DFT results

PdTe$_3$ in P$\bar{3}$m1; DFT (r2SCAN); V/N 26.8 Å³ per atom
Al2Ti3O2N4 in R-3m; DFT (r2SCAN); V/N 10.2 Å³ per atom
BiSn$_2$Te$_4$ in R$\bar{3}$m; r²SCAN+rVV10; V/N 33.0 Å³ per atom
CsBa2W2ReO12 in P2/c; DFT (r2SCAN); V/N 18.1 Å³ per atom
BaSrTi2O6 in R3m; DFT (r2SCAN); V/N 12.5 Å³ per atom
Sr6Pb12(OH)4S15Br2 in C2/m; vdW-DF3-opt2; V/N 24.2 Å³ per atom
Hf$_{24}$In$_7$Ga$_8$B$_{24}$ in P321; DFT (r2SCAN); V/N 14.6 Å³ per atom
NaMoO$_3$F in P2$_1$/m; DFT (r2SCAN); V/N 13.4 Å³ per atom
Li$_2$Mg$_{22}$N$_7$F$_{25}$ in P4/mmm; r²SCAN+rVV10; V/N 10.5 Å³ per atom
WCoSi in Ama2; DFT (r2SCAN); V/N 12.0 Å³ per atom
Cu$_6$Ge$_5$O$_{14}$(CO$_4$) in P$\bar{1}$; r²SCAN+U; V/N 16.1 Å³ per atom
Ta2NiS6 in Cmc21; r²SCAN+rVV10; V/N 19.3 Å³ per atom
CrPt$_4$Ga$_2$ in P$\bar{1}$; DFT (r2SCAN); V/N 15.2 Å³ per atom
TbYAs2 in P4/mmm; r²SCAN+rVV10; V/N 24.5 Å³ per atom
La$_3$RuSbSiO$_2$Br in P4/nmm; r²SCAN+rVV10; V/N 21.5 Å³ per atom
Li$_3$Mg$_2$Cr$_3$Si$_4$O$_{16}$ in C2/m; r²SCAN+U; V/N 9.1 Å³ per atom
Zn15Sn(CN2)16 in C2; r²SCANh; V/N 13.2 Å³ per atom
Sr$_2$ScHf$_2$ON$_4$ in R3m; DFT (r2SCAN); V/N 13.5 Å³ per atom
MgHg10TcSe4S8 in P1; r²SCAN+rVV10; V/N 26.2 Å³ per atom
Sr$_9$Sb$_2$Te$_6$ in P$\bar{4}$m2; r²SCAN+rVV10; V/N 37.8 Å³ per atom
LaAcCu4 in C2/m; DFT (r2SCAN); V/N 21.6 Å³ per atom
BeAl2C2 in R3m; DFT (r2SCAN); V/N 10.1 Å³ per atom
Ag$_7$V$_8$O$_{24}$ in Pm; DFT (r2SCAN); V/N 12.6 Å³ per atom
W17InAs2 in I-4m2; DFT (r2SCAN); V/N 16.9 Å³ per atom
Ru$_2$TaSb in I4/mmm; DFT (PBEsol); V/N 15.8 Å³ per atom
Ba9As2Se6 in Cmcm; DFT (r2SCAN); V/N 38.3 Å³ per atom
MgW$_4$O$_{12}$ in P1; r²SCAN+U; V/N 12.2 Å³ per atom
PtSbI in P$\bar{1}$; r²SCAN+rVV10; V/N 28.8 Å³ per atom
CuGe$_6$Te$_7$ in R3; r²SCAN+rVV10; V/N 26.9 Å³ per atom
Pt$_{10}$As$_3$Te$_{17}$ in P$\bar{1}$; DFT (r2SCAN); V/N 24.9 Å³ per atom
CsV$_2$Sb$_2$ in C2/m; r²SCAN+rVV10; V/N 27.9 Å³ per atom
HfTiTaC2N in P63mc; DFT (r2SCAN); V/N 11.0 Å³ per atom